Calculated properties

monoclinic KSi$_{2}$BS$_{6}$ in No. 5
functional: r²SCAN
enthalpy of formation: -0.77 eV atom⁻¹

Li3VO4 in I-42m
functional: r2SCANh
enthalpy of formation: -2.55 eV atom⁻¹